With r²SCAN on HSE06 geometries, we obtain for the $\mathrm{Cl_{O}}$-$\mathrm{Ge_{Zr}}$ associate in monoclinic ZrO$_2$ in P2$_1$/c (charge 0, spin 1/2, on the O site with 3 Zr at a mean 2.09 Å, about C1 symmetry, nucleus: Zr with 6 O at 2.05 to 2.24 Å and 1 Cl at 2.44 Å, 4.57 Å from the atom with the most spin) (remark: this charge is never the stable one; the isotropic part lacks core polarization; in a test radical the isotropic part was over 25% off the all-electron value) a ⁹¹Zr dipolar hyperfine term T (A∥ = a$_{iso}$ + 2T) of -2.06 MHz.
Calculations on the $\mathrm{F_{O}}$-$\mathrm{Y_{Hf}}$ associate in ordered Hf$_{0.5}$Zr$_{0.5}$O$_2$ in Pc (polar orthorhombic phase, Hf and Zr in alternate (001) planes, charge +1, spin 1/2, on the O site with 2 Hf and 1 Zr at a mean 2.11 Å, about C1 symmetry, nucleus: Zr with 7 O at 2.09 to 2.26 Å, 2.12 Å from the atom with the most spin) with DD-PBE0 on HSE06 geometries (remark: a lower, rearranged state exists; the isotropic part lacks core polarization) yield a ⁹¹Zr dipolar hyperfine term T (A∥ = a$_{iso}$ + 2T) of 0.33 MHz.